DFT results

Q: What does r2SCAN+U give for triclinic V2Sc2O7 (space group No. 2)?
A: The average on-site IFC (Sc) is 229 N/m, the average on-site IFC (V) is 469 N/m and the average on-site IFC (O) is 204 N/m.

Q: What does DFT-r2SCAN give for tetragonal PdK2H4 (space group No. 139)?
A: The average on-site IFC (K) is 30 N/m, the average on-site IFC (Pd) is 299 N/m and the average on-site IFC (H) is 77 N/m.

Task: estimate the r2SCAN+rVV10 result for orthorhombic ZnSrBaS3 (space group No. 62) (evaluated at temperature T = 300 K).
Answer: a-axis κ_ph within one 100 nm crystallite 1.7 W/(m·K), intragranular κ_lat along the b axis (grain size 100 nm) 2.5 W/(m·K) and c-axis lattice thermal conductivity of a single 100 nm grain 1.4 W/(m·K)

Task: estimate the HSE06 + spin-orbit coupling result for holes in InAsS3 (space group Cmc21).
Answer: maximum power factor divided by relaxation time at 300 K 14 ×10¹⁰ W/(m K² s), maximum power factor divided by relaxation time at 600 K 37 ×10¹⁰ W/(m K² s) and maximum power factor divided by relaxation time at 900 K 53 ×10¹⁰ W/(m K² s)

Q: What does r2SCAN + spin-orbit coupling give for monoclinic C6H4Cu2N4S2 (space group No. 14) (remark: The undoped crystal's own electrons and holes change the coefficient by 10 μV/K or more up to 10¹⁹ per cm³ at 900 K, and the second set's often at heavier doping and lower temperature too. Those values hang on the gap, and on giving electrons and holes the same relaxation time. r2SCAN usually makes a gap too narrow. HSE06 gives these bands a gap of 2.05 eV)?
A: The electrical conductivity per relaxation time σ/τ of the undoped material at 600 K is 0.00056 ×10¹⁸ per Ω m s and the electrical conductivity per relaxation time σ/τ of the undoped material at 900 K is 0.024 ×10¹⁸ per Ω m s.

Task: estimate the DFT-r2SCAN result for rhombohedral AlMg2SbO6 (space group No. 146).
Answer: Al–O nearest-neighbor distance 1.88 angstrom, Sb–O nearest-neighbor distance 1.96 angstrom and Mg–O nearest-neighbor distance 2.02 angstrom

Q: What does r2SCAN+rVV10 give for monoclinic C4H12N2NiO6S2 (space group No. 14)?
A: The rms displacement u_rms of N along [100] at T = 298 K is 0.124 angstrom, the rms displacement u_rms of N along [010] at T = 298 K is 0.119 angstrom, the rms displacement of N along c at 298 K is 0.122 angstrom, the rms displacement u_rms of H along [100] at T = 298 K is 0.190 angstrom, the rms displacement u_rms of H along [010] at T = 298 K is 0.186 angstrom and the rms displacement of H along c at 298 K is 0.192 angstrom.

Task: estimate the DFT-r2SCAN result for Li5AlS4 (space group P21/m).
Answer: per-axis rms displacement of Li atoms from equilibrium at 0 K 0.100 angstrom, per-axis rms displacement of Al atoms from equilibrium at 0 K 0.052 angstrom and per-axis rms displacement of S atoms from equilibrium at 0 K 0.056 angstrom

Q: What does r2SCAN + spin-orbit coupling give for mobile holes (h⁺) in tetragonal In2GeTe (space group No. 122) (remark: The undoped crystal's own electrons and holes change the coefficient by 10 μV/K or more up to 10¹⁸ per cm³ at 300 K, up to 10¹⁹ at 600 K and up to 10¹⁹ at 900 K, and the second set's often at heavier doping and lower temperature too. Those values, of which some even have their sign reversed, hang on the gap, and on giving electrons and holes the same relaxation time. r2SCAN usually makes a gap too narrow. HSE06 gives these bands a gap of 0.36 eV)?
A: The thermopower S with 1e+18 carriers/cm³ at 600 K is -48 μV/K, the thermopower S with 1e+19 carriers/cm³ at 600 K is 280 μV/K, the thermopower S with 1e+20 carriers/cm³ at 600 K is 180 μV/K and the thermopower S with 1e+21 carriers/cm³ at 600 K is 71 μV/K.

Task: estimate the r2SCAN + spin-orbit coupling result for electrons in NaZnF3 (space group Pnma).
Answer: thermopower S with 1e+18 carriers/cm³ at 300 K -404 μV/K, thermopower S with 1e+19 carriers/cm³ at 300 K -214 μV/K and thermopower S with 1e+20 carriers/cm³ at 300 K -68 μV/K

Q: What does HSE06 + spin-orbit coupling give for mobile holes (h⁺) in orthorhombic SnAgSbS4 (space group No. 74)?
A: The thermopower S with 1e+18 carriers/cm³ at 900 K is -150 μV/K, the thermopower S with 1e+19 carriers/cm³ at 900 K is -24 μV/K, the thermopower S with 1e+20 carriers/cm³ at 900 K is 338 μV/K and the thermopower S with 1e+21 carriers/cm³ at 900 K is 179 μV/K.

Task: estimate the r2SCAN + spin-orbit coupling result for chalcopyrite CdSiAs2 (space group I-42d).
Answer: intrinsic Seebeck coefficient at 600 K -575 μV/K and intrinsic Seebeck coefficient at 900 K -403 μV/K